Computed values

Q: What does optB86b-vdW on r²SCAN geometries give for Cd_Ni in NiSi2 (Fm-3m) (remark: not checked against measurements)?
A: The solution energy (against bulk Cd and bulk Ni) is 4.64 eV.

Task: estimate the DD-PBE0 on HSE06 geometries result for V_O-Si_Zr in monoclinic ZrO2 (P21/c) (charge -1, spin 1/2, on the O site with 3 Zr at a mean 2.09 Å, about C1 symmetry, nucleus: Zr with 6 O at 2.03 to 2.20 Å, 3.45 Å from the atom with the most spin) (remark: the isotropic part lacks core polarization).
Answer: axial ⁹¹Zr hyperfine coupling b (A∥ = a + 2b) -2.22 MHz

Task: estimate the r²SCAN molecular dynamics result for the O recoil in InGaZnO4 (layered, Ga/Zn-ordered, axes b < a < c, PKA bonded to 1 Ga and 3 In, 182-atom supercell, 0 K, recoil along [-1 0.49 -0.37], 60° from the closest bond direction, impact parameter 0.8 Å to the Zn atom 3.7 Å ahead, single trajectory, recoil energy 20.6 eV) (remark: may be off, as a trajectory didn't conserve energy well).
Answer: distance of the struck atom from its site (at 28.47 fs) 2.76 Å, distance of the struck atom from its site (at 41.26 fs) 2.89 Å, distance of the struck atom from its site (at 63.08 fs) 2.88 Å, distance of the struck atom from its site (at 92.71 fs) 3.19 Å, distance of the struck atom from its site (at 139.7 fs) 3.25 Å and distance of the struck atom from its site (at 209.96 fs) 3.37 Å

Task: estimate the r²SCAN+rVV10 result for the ligand transfer F* + SiHCl(CH3)2 → H* + SiFCl(CH3)2, which hands H to a top Ga atom (originally bonded to 5 F) on GaF3(01-12) surface at its five-coordinated site (lateral cell area of 2.01 nm²) (remark: this method missed its lab check on barriers; a lower path may exist).
Answer: activation barrier (from the adsorbed state) 0.83 eV, transition-state energy (relative to the separated reactants) -0.38 eV and reverse barrier (from the adsorbed products) 0.62 eV